| formula | space group | case | theory | calculated band gap [eV] |
|---|---|---|---|---|
| CaY2SnO6 | #146 | +3% biaxial strain parallel to (10-10) | B3PW91 | 5.36 |
| NaYIn2Br6 | #146 | - | HSE06 | 4.34 |
| TiVSi | #129 | under uniaxial strain of +1% in the [100] direction | r2SCAN+rVV10 | 0.00 |
| WRh2Cu | #139 | - | HSEsol | 0.00 |